DFT-PBEsol run on YZr3Al8 (R3m) finished: atomic volume = 17.9 Å3/atom
DFT-r2SCAN run on Ti₃Pt₃GeSi₂ (Imm2, orthorhombic) finished: atomic volume = 17.1 Å3/atom